Q: What does r2SCAN+rVV10 give for Hf0.5Zr0.5O2 in the antipolar orthorhombic phase, space group Pbca (No. 61) (film constrained in plane to the (011) net of the polar phase, biaxially strained by +2%, own lowest-energy orientation, alloy modeled by one Hf16Zr16O64 SQS)?
A: The mean Bader charge of Hf is 2.73 e, the mean Bader charge of Zr is 2.69 e and the mean Bader charge of O is -1.36 e.

Task: estimate the r2SCAN+rVV10 result for Hf0.5Zr0.5O2 in the polar orthorhombic (Pca2₁) phase with anion-site N (3.12%) and compensating vacancies on 1.56% of the O sites (film constrained in plane to the (111) net of the polar phase, biaxially strained by +2%, own lowest-energy orientation, alloy modeled by one Hf16Zr16O61N2 SQS).
Answer: mean Bader charge of Hf 2.72 e, mean Bader charge of Zr 2.67 e, mean Bader charge of O -1.36 e and mean Bader charge of N -1.71 e